lanthanum oxide (LaO) (Fm-3m, no. 225), (1 1 0) surface plane, slab thickness = 7.2 Å by PBEsol → mean density of states in a window of roughly ±0.2 eV centred on EF 0.784 states/eV per atom
tungsten manganese cobalt phosphide (WMnCo2P2) (Pmn21, no. 31), (1 0 0) surface plane, slab thickness = 3.5 Å by PBEsol → mean density of states in a window of roughly ±0.2 eV centred on EF 0.832 states/eV per atom, spin polarization ratio near the Fermi energy -28.03 %, highest spin moment of any atom 2.822 μB
intermetallic MnCo (P-6m2, no. 187), (11-20) surface plane, slab thickness = 6.1 Å by PBEsol (remark: doubtful) → mean density of states in a window of roughly ±0.2 eV centred on EF 1.435 states/eV per atom, spin polarization ratio near the Fermi energy -7.75 %, highest spin moment of any atom 3.230 μB
Ti, (10-10) thin film, thickness t ≈ 13 Å by PBEsol → mean density of states in a window of roughly ±0.2 eV centred on EF 1.584 states/eV per atom
fcc Ag, (0 0 1) surface plane, slab thickness = 12.2 Å by SCC-DFTB (tight binding) → mean density of states in a window of roughly ±0.2 eV centred on EF 0.326 states/eV per atom
hexagonal GaTe (P63/mmc) by optB86b-vdW (remark: doubtful) → mean density of states in a window of roughly ±0.2 eV centred on EF 0.019 states/eV per atom
Si3C2Ge (Imm2, no. 44) by LDA → mean density of states in a window of roughly ±0.2 eV centred on EF 0.130 states/eV per atom
intermetallic RuNiAl2 (P4/mmm, no. 123), (1 1 0) surface plane, slab thickness = 6.3 Å by PBEsol → mean density of states in a window of roughly ±0.2 eV centred on EF 0.502 states/eV per atom
intermetallic Li3Ag (P63/mmc, no. 194) by PW91 → mean density of states in a window of roughly ±0.2 eV centred on EF 0.363 states/eV per atom
Ta2NbC3 (Immm) by PBE → mean density of states in a window of roughly ±0.2 eV centred on EF 0.322 states/eV per atom
L12 PtNi3 (Pm-3m) by PBE → mean density of states in a window of roughly ±0.2 eV centred on EF 1.561 states/eV per atom, spin polarization ratio near the Fermi energy -66.33 %, highest spin moment of any atom 0.734 μB
InP, (110) film, about 8 Å thick, with Al for the outermost In by PBE → mean density of states in a window of roughly ±0.2 eV centred on EF 0.288 states/eV per atom
Na (P63/mmc, no. 194), (0001) surface plane, slab thickness = 6.2 Å by RPBE → mean density of states in a window of roughly ±0.2 eV centred on EF 0.482 states/eV per atom
ZrSnS2Se2 (Pm), sheet, 1 layer by PBE+D3(BJ) → mean density of states in a window of roughly ±0.2 eV centred on EF 0.182 states/eV per atom
AlTaCSi (R3m, no. 160), (11-20) surface plane, slab thickness = 9.2 Å by PBE → mean density of states in a window of roughly ±0.2 eV centred on EF 0.330 states/eV per atom
MnFePdNi (P4mm) by optB88-vdW → mean density of states in a window of roughly ±0.2 eV centred on EF 0.716 states/eV per atom, average band velocity magnitude at EF 3.510 10⁵ m/s, spin polarization ratio near the Fermi energy -53.55 %, highest spin moment of any atom 3.555 μB
TiRuO4 (Cmmm), (010) surface, 6.7 Å film by PBE → mean density of states in a window of roughly ±0.2 eV centred on EF 0.480 states/eV per atom, spin polarization ratio near the Fermi energy -35.97 %, highest spin moment of any atom 0.880 μB
B2 ScCu by revPBE → mean density of states in a window of roughly ±0.2 eV centred on EF 0.697 states/eV per atom, average band velocity magnitude at EF 4.847 10⁵ m/s
intermetallic LiIn (Pm-3m, no. 221), (1 1 0) surface plane, slab thickness = 14.2 Å by PBEsol → mean density of states in a window of roughly ±0.2 eV centred on EF 0.281 states/eV per atom
bcc Ta, (1 1 0) surface plane, slab thickness = 20.9 Å by LDA → mean density of states in a window of roughly ±0.2 eV centred on EF 1.304 states/eV per atom
tin antimonide (SnSb) (P4/mmm, no. 123), (1 0 0) surface plane, slab thickness = 9.3 Å by PW91 → mean density of states in a window of roughly ±0.2 eV centred on EF 0.566 states/eV per atom
TiSi2, (001) film, about 11 Å thick by LDA → mean density of states in a window of roughly ±0.2 eV centred on EF 0.589 states/eV per atom
titanium silicide (TiSi) (Cmmm, no. 65) by PBE → mean density of states in a window of roughly ±0.2 eV centred on EF 0.570 states/eV per atom, average band velocity magnitude at EF 4.671 10⁵ m/s
intermetallic GaAl (R-3m, no. 166) by PBE → mean density of states in a window of roughly ±0.2 eV centred on EF 0.395 states/eV per atom, average band velocity magnitude at EF 14.11 10⁵ m/s